Simulation summary

Q: What does ωB97X-D3(BJ) give for gaseous Ru(MeCp)(SiH3)?
A: The dipole moment is 1.65 D.

Q: What does r2SCAN+rVV10//rev-vdW-DF2 give for the reaction Ti(N(CH3)2)2(NH)Cl2* → Ti(N(CH3)2)2Cl2* + NH* on N/Ti-terminated TiN(100) (remark: this method puts whole depositions too far uphill)?
A: The energy of reaction with all species adsorbed separately is 1.05 eV.